rev-vdW-DF2 predicts that the bond scission of adsorbed CH3NHCH that gives CH3NHC* and H* on ruthenium (0001) (remark: not checked against measurements) has a surface reaction energy ΔE, each adsorbate in its own cell of -0.63 eV.